Simulation summary

With an optimally tuned hybrid (PBE-based), we obtain for AgInSeS [I2₁2₁2₁] a tuned share of exact exchange at short range of 30.5 % and a spread of the Wannier function that it's tuned on of 2.55 Å².
With an optimally tuned hybrid (PBE-based), we obtain for parakeldyshite (Na₂ZrSi₂O₇) a tuned share of exact exchange at short range of 33.1 % and a spread of the Wannier function that it's tuned on of 0.97 Å².
Calculations on Li₂CdGeO₄ [Pmn2₁] with an optimally tuned hybrid (PBE-based) yield a tuned share of exact exchange at short range of 29.6 % and a spread of the Wannier function that it's tuned on of 1.02 Å².
Calculations on Sr₂B₂O₅ [P2₁/c] with an optimally tuned hybrid (PBE-based) yield a tuned share of exact exchange at short range of 35.0 % and a spread of the Wannier function that it's tuned on of 1.26 Å².
With an optimally tuned hybrid (PBE-based), we obtain for Mg₂GaPN₄ [Pmn2₁] a tuned share of exact exchange at short range of 27.9 % and a spread of the Wannier function that it's tuned on of 1.31 Å².
With an optimally tuned hybrid (PBE-based), we obtain for spinel AgIn₅S₈ a tuned share of exact exchange at short range of 24.4 % and a spread of the Wannier function that it's tuned on of 2.52 Å².
Calculations on Cu₂InBSe₄ [I4̄] with an optimally tuned hybrid (PBE-based) yield a tuned share of exact exchange at short range of 25.2 % and a spread of the Wannier function that it's tuned on of 4.94 Å².
Calculations on Ba₂Cu₂S₃ [C2/m] with an optimally tuned hybrid (PBE-based) yield a tuned share of exact exchange at short range of 32.2 % and a spread of the Wannier function that it's tuned on of 2.62 Å².
Calculations on Rb₃ReN₃ [P2₁/c] with an optimally tuned hybrid (PBE-based) yield a tuned share of exact exchange at short range of 22.9 % and a spread of the Wannier function that it's tuned on of 5.28 Å².
Calculations on M'-LuTaO₄ with an optimally tuned hybrid (PBE-based) yield a tuned share of exact exchange at short range of 25.8 % and a spread of the Wannier function that it's tuned on of 1.10 Å².
With an optimally tuned hybrid (PBE-based), we obtain for TiSnO4 [P-421m] a tuned share of exact exchange at short range of 23.6 % and a spread of the Wannier function that it's tuned on of 0.99 Å².
Calculations on Cu3ScSe3 [R-3] with an optimally tuned hybrid (PBE-based) yield a tuned share of exact exchange at short range of 24.5 % and a spread of the Wannier function that it's tuned on of 3.48 Å².
With an optimally tuned hybrid (PBE-based), we obtain for cubic pyrochlore Ca₂Ta₂O₇ a tuned share of exact exchange at short range of 31.4 % and a spread of the Wannier function that it's tuned on of 1.15 Å².
Calculations on calcium-ferrite-type CaGa2O4 [Pnma] with an optimally tuned hybrid (PBE-based) yield a tuned share of exact exchange at short range of 25.9 % and a spread of the Wannier function that it's tuned on of 1.09 Å².
Calculations on TiSn₂O₆ [P4₂/mnm] with an optimally tuned hybrid (PBE-based) yield a tuned share of exact exchange at short range of 23.8 % and a spread of the Wannier function that it's tuned on of 0.94 Å².
Calculations on Zn2SnGeN4 [Pmn21] with an optimally tuned hybrid (PBE-based) yield a tuned share of exact exchange at short range of 20.6 % and a spread of the Wannier function that it's tuned on of 1.53 Å².
With an optimally tuned hybrid (PBE-based), we obtain for Li₅SbO₅ [C2/m] a tuned share of exact exchange at short range of 30.8 % and a spread of the Wannier function that it's tuned on of 0.90 Å².
With an optimally tuned hybrid (PBE-based), we obtain for Ag₂Al₂Te₃Se [C2] a tuned share of exact exchange at short range of 34.8 % and a spread of the Wannier function that it's tuned on of 3.09 Å².
Calculations on Cu₂HfSe₃ [Cc] with an optimally tuned hybrid (PBE-based) yield a tuned share of exact exchange at short range of 24.7 % and a spread of the Wannier function that it's tuned on of 3.63 Å².
With an optimally tuned hybrid (PBE-based), we obtain for spinel MgRh₂O₄ a tuned share of exact exchange at short range of 17.3 % and a spread of the Wannier function that it's tuned on of 0.84 Å².
With an optimally tuned hybrid (PBE-based), we obtain for K3W2N5 [I41] a tuned share of exact exchange at short range of 17.8 % and a spread of the Wannier function that it's tuned on of 1.82 Å².
With an optimally tuned hybrid (PBE-based), we obtain for MgCdSe₂ [P4̄m2] a tuned share of exact exchange at short range of 37.5 % and a spread of the Wannier function that it's tuned on of 2.71 Å².
Calculations on CaZrSi2O7 [C2] with an optimally tuned hybrid (PBE-based) yield a tuned share of exact exchange at short range of 32.9 % and a spread of the Wannier function that it's tuned on of 0.90 Å².
With an optimally tuned hybrid (PBE-based), we obtain for ZnInAsTe [R3m] a tuned share of exact exchange at short range of 30.8 % and a spread of the Wannier function that it's tuned on of 3.49 Å².
Calculations on ZnO [F4̄3m] with an optimally tuned hybrid (PBE-based) yield a tuned share of exact exchange at short range of 26.5 % and a spread of the Wannier function that it's tuned on of 0.99 Å².
Calculations on NaSbTe₂ [R3̄m] with an optimally tuned hybrid (PBE-based) yield a tuned share of exact exchange at short range of 21.6 % and a spread of the Wannier function that it's tuned on of 4.68 Å².
With an optimally tuned hybrid (PBE-based), we obtain for BaCu2Se2 [Pnma] a tuned share of exact exchange at short range of 31.7 % and a spread of the Wannier function that it's tuned on of 2.78 Å².
Calculations on LaBO3 [Pnma] with an optimally tuned hybrid (PBE-based) yield a tuned share of exact exchange at short range of 31.3 % and a spread of the Wannier function that it's tuned on of 1.16 Å².
Calculations on TlLuTe2 [R-3m] with an optimally tuned hybrid (PBE-based) yield a tuned share of exact exchange at short range of 31.1 % and a spread of the Wannier function that it's tuned on of 4.61 Å².
Calculations on Bi₃O₂Se₃ [I4/mmm] with an optimally tuned hybrid (PBE-based) yield a tuned share of exact exchange at short range of 28.5 % and a spread of the Wannier function that it's tuned on of 3.41 Å².
With an optimally tuned hybrid (PBE-based), we obtain for Ba₂Ag₂HfSe₅ [C2/m] a tuned share of exact exchange at short range of 36.5 % and a spread of the Wannier function that it's tuned on of 2.97 Å².
Calculations on Ag₂In₂TeS₃ [C2] with an optimally tuned hybrid (PBE-based) yield a tuned share of exact exchange at short range of 31.5 % and a spread of the Wannier function that it's tuned on of 3.09 Å².